First-principles data

With DD-PBE0 on HSE06 geometries, we obtain for a complex of a La substitutional on Zr and an Y substitutional on Zr in monoclinic ZrO2 (charge -1, spin 1/2, about C1 symmetry, nucleus: Zr with 7 O at 2.05 to 2.25 Å, 3.07 Å from the atom with the most spin) (remark: this charge is never the stable one; the isotropic part lacks core polarization) a ⁹¹Zr anisotropic hyperfine coupling constant b (A∥ = a + 2b) of 0.19 MHz.
Calculations on a Rh substitutional on Hf in HfZrO4 [Pc] (polar orthorhombic phase, Hf and Zr in alternate (001) planes, charge +1, spin 1, about C1 symmetry, nucleus: Zr with 7 O at 2.03 to 2.33 Å, 3.4 Å from the atom with the most spin) with DFT-HSE06 (remark: hardly checked against measurements for such a metal; the isotropic part lacks core polarization) yield a ⁹¹Zr anisotropic hyperfine coupling constant b (A∥ = a + 2b) of -0.66 MHz.